Simulation summary

Within DFT-HSE06, an interstitial scandium atom (Scᵢ) in Si (elemental silicon) (charge +1, spin 1, about C3v symmetry, nucleus: Si with 4 Si at 2.35 to 2.36 Å, 5.97 Å from the atom with the most spin, mean of 3 alike) (remark: the ground state is unsure) is found to have a Voronoi spin population of the atom of 0.006 electrons, a s-orbital spin population in the atom's PAW sphere of 0.002 electrons and a p-projected spin magnetization within the atom's PAW sphere of 0.001 electrons.
Fe on Si's site in 4H-SiC (space group P63mc) (4H polytype, charge +1, spin 3/2, on the hexagonal site of Si, about C3v symmetry, nucleus: C with 4 Si at 1.88 to 1.89 Å, 4.74 Å from the atom with the most spin, mean of 3 alike) was studied in r²SCAN on HSE06 geometries (remark: the ground state is unsure), where its Voronoi spin population of the atom equals 0.013 electrons.
The vacancy-vacancy pair (VO–VO) in monoclinic hafnium(IV) oxide (charge +1, spin 1/2, on the O site with 4 Hf at a mean 2.20 Å and the O site with 3 Hf at a mean 2.08 Å, about C1 symmetry, nucleus: Hf with 6 O at 2.04 to 2.22 Å, 6.28 Å from the atom with the most spin) was studied in PBEsol on HSE06 geometries, where its Voronoi spin population of the atom equals 0.078 electrons.